Simulation summary

We ran DFT-PBEsol on a neutral Sn vacancy (VSn) (4-fold site) in Sr2Rh4ZnSn3 intermetallic in P-4m2 (30-atom cell, from the pure elements) and found that its E_f is 2.6 eV.
When neutral Co on the Ni site (CoNi) in IrCoNi2Al4 intermetallic in R-3m (32-atom cell, from the pure elements) is calculated with r²SCAN+rVV10, the E_f is 0.0 eV.
When neutral In on the Ga site (InGa) in MgIn4Ga4 intermetallic in I4/mmm (27-atom cell, from the pure elements) is calculated with PET-OMat-S (machine-learned potential) (remark: doubtful: it relaxed to a cell whose proportions differ from the given one's by over 8%), the E_f is 0.0 eV.
We ran PET-OMat-S (machine-learned potential) on a neutral Ta vacancy in Ti2TaB6 in P-31m (54-atom cell, from the pure elements) and found that its E_f is 3.5 eV.
When a neutral Mg vacancy in MgPt3 in I4/mmm (32-atom cell, Mg-rich) is calculated with DFT-r2SCAN, the E_f is 3.2 eV.
When a neutral Hg vacancy in ZrHgS2 in R-3m (28-atom cell, from the pure elements) is calculated with DFT-PBEsol, the E_f is 0.0 eV.
We ran PET-OMat-S+D3(BJ) (machine-learned potential) on a neutral As-on-Sb antisite in In4PAsSb2 in I-42m (32-atom cell, from the pure elements) and found that its E_f is -0.3 eV.
We ran DFT-HSE06 on a neutral C vacancy (site 3 of 3) in Ge7Si2C3 in Cm (36-atom cell, from the pure elements) (remark: doubtful: it includes the strain energy of another functional's geometry) and found that its E_f is -0.4 eV.